compound; space group; functional; volume [Å³/atom]
LuNaSe₂; R3̄m; HSE06 hybrid DFT; 24.8